r²SCAN run on Pb3Y5 (P6_3/mcm, hexagonal), neutral vacant lead site, 32-atom cell, Pb-rich finished: defect formation energy = 3.59 eV
GGA-PBE run on AlC4Hf6Si (P-6m2, hexagonal), neutral vacant hafnium site (site 1 of 3), 36-atom cell, from the pure elements finished: defect formation energy = 5.25 eV